FePSe (space group P2_1/c) / HSE / theoretical minimum vertical gap between the valence and conduction bands: 2.16 eV / theoretical fundamental gap including spin–orbit effects: 2.08 eV
CoK2Br6 (space group R-3m) / r2SCAN+U+rVV10 / volume: 28.3 Å³ per atom
Sr2LaNbO6 (space group P21/c) / r²SCAN / C11: 200 GPa / C12: 113 GPa / C13: 85.0 GPa / C22: 217 GPa / C23: 80.0 GPa / C33: 219 GPa
NiYSb (space group P6_3mc), 121Sb Mössbauer resonance / r²SCAN / isomer shift (IS) at the Sb site relative to InSb: 2.30 mm/s / Sb quadrupole interaction eQV_zz: -3.64 mm/s / electric field gradient (EFG) Vzz at antimony nuclei: 8.30 ×10²¹ V/m² / η of the EFG at Sb: 0.00
Al4Pt3MgLa2 (space group P-4m2) / r²SCAN / ΔHf: -0.98 eV atom⁻¹
Ga2PdHf6 (space group P-62m) / r²SCAN / Fermi-level density of states g(EF) in the presence of SOC: 0.72 per eV per atom
Ba3Ag2 (space group I4/mmm) / r2SCAN+rVV10 / ΔHf: -0.18 eV atom⁻¹
Sr3In3Sn8 (space group Immm) / r²SCAN / ε2 at 0.5 eV excluding the intraband (Drude) term: 96 / ε2 at 0.75 eV excluding the intraband (Drude) term: 74 / ε2 at 1 eV excluding the intraband (Drude) term: 53 / ε2 at 1.25 eV excluding the intraband (Drude) term: 40 / ε2 at 1.5 eV excluding the intraband (Drude) term: 35 / ε2 at 2 eV excluding the intraband (Drude) term: 24
Y4CN (space group Imma) / r²SCAN / ε2 at 3 eV excluding the intraband (Drude) term: 4.6 / ε2 at 5 eV excluding the intraband (Drude) term: 5.6
Zn2RhBa (space group R-3m) / r²SCAN / N_5d(EF) of Ba in states/(eV·Ba atom): 0.60 / N_4d(EF) of Rh in states/(eV·Rh atom): 0.48 / N_3d(EF) of Zn in states/(eV·Zn atom): 0.013
InPt7Pd4 (space group P-1) / r²SCAN / shortest Pt–Pt distance: 2.75 Å / shortest Pd–Pd distance: 2.77 Å / distance between the nearest palladium and platinum atoms: 2.77 Å / distance between the nearest palladium and indium atoms: 2.78 Å
Ca2Pd6As3 (space group P-62m) / r²SCAN / Bader volume averaged over Ca sites: 13.4 Å³ / Bader volume averaged over Pd sites: 19.5 Å³ / Bader volume averaged over As sites: 19.9 Å³